At the ωB97M-V/C-PCM//B3LYP-D4 level, the aqueous cleavage of the Si-O bond of Si(OSiH3)3-OSiH3 (a cluster model of SiO2) by F⁻ with NH4⁺ (3 further explicit waters, etchant at 1 mol/L, its parts already together, associative path) (remark: this method missed its lab check) shows a ΔG of the reactant complex vs. separated reactants (25 °C) of 44.4 kJ/mol, a G_rel of the 1st TS (forming Si–F bond, 25 °C, zero at separated reactants) of 47.8 kJ/mol, a Gibbs free energy of the intermediate (adduct) relative to the separated reactants at 25 °C of 33.9 kJ/mol, a G_rel(TS2) at 25 °C (Si–O bond rupture, isolated reactants = 0) of 83.5 kJ/mol and a ΔG(separated reactants → product complex) at 25 °C of 42.9 kJ/mol.